DFT-LDA run on polar orthorhombic (Pca21) HfO2 with La on 6.25% of the cation sites and compensating vacancies on 1.56% of the O sites, (111) film at 0% biaxial strain, one quasi-random Hf30La2O63 cell (remark: not checked against measurements) finished: calculated band gap (counting any defect levels) = 3.48 eV